When the etch step (*Si)2(*SiH)Si(OH) + HBr(g) → (*Si)(*SiH)SiBr(OH) + *SiH (HBr breaking the Si-Si back bond) on (2×1)-reconstructed Si(100) with OH/H-capped dimers (one of each per dimer), every OH on the same side of the row (1.18 nm² cell) is calculated with ωB97M-V//r²SCAN+rVV10 (remark: not checked against measurements), the reactant adsorption energy before reaction (negative means binding) is -0.39 eV and the reaction energy from the separated reactants to the product is -0.68 eV.

When the reaction O-SiMe2(NMe2)* + NH2 → O-SiMe(NMe2)(CH2)* + NH3 (hydrogen abstraction by a radical; following O-H* + SiMe2(NMe2)2 → O-SiMe2(NMe2)* + HNMe2; the grafted Si is bonded to one O of the surface) on α-cristobalite SiO<sub>2</sub>(101) with 4.9 Q3 silanols (single Si-OH) per nm² (1.63 nm² cell) is calculated with r²SCAN+rVV10 (remark: not checked against measurements), the reactant adsorption energy (negative if bound) is -0.22 eV, the energy change on going from the separated reactants to the separated products is -0.29 eV, the reaction energy excluding product desorption (separated reactants to adsorbed products) is -0.42 eV and the desorption energy of the gas-phase product is 0.14 eV.

When the reaction PH3(g) → PH2* + H* (dissociative adsorption) at the two atoms of one dimer (bare Si and bare Si) on clean Si(001)-2×1, with one Ge atom just under the site (2.36 nm² cell) is calculated with r²SCAN+rVV10 (remark: not checked against measurements), the reactant adsorption energy (negative if bound) is -1.32 eV and the reaction energy relative to the separated reactants is -2.40 eV.